Within r2SCAN molecular dynamics, the recoil ejection of SiH from the surface of HBr-modified Si(100) (0.8 HBr nm⁻² added to the bare p(2×2) buckled-dimer surface) (single trajectory, recoil energy 8.174 eV, whole SiH group kicked along the outward surface normal, 3 Si–Si bonds to the surface, group's Si atom 2.02 Å below the topmost atom, 1.18 nm² cell, 0 K) is found to have a potential energy gain after 100.93 fs of 6.82 eV, a potential energy gain after 127.48 fs of 6.67 eV, a potential energy gain after 161.19 fs of 6.58 eV, a potential energy gain after 198.42 fs of 7.00 eV and a potential energy gain after 260.73 fs of 6.84 eV.

The recoil ejection of HfCl2 from the surface of reconstructed bare monoclinic HfO2(001) with O then replaced by 2 Cl at 2.8 per nm² (E_kick = 11.56 eV away from the surface along its normal, on HfCl2 as a whole incl. bridging ligands, single run, 3 Hf-O and 2 Cl-Hf anchoring bonds, Hf 2.27 Å below the topmost atom, 1.06 nm² cell, 0 K) was studied in r2SCAN molecular dynamics (remark: may be off, as the trajectory didn't conserve energy well), where its potential energy gain after 245.04 fs equals 8.12 eV and its potential energy gain after 317.03 fs equals 8.13 eV.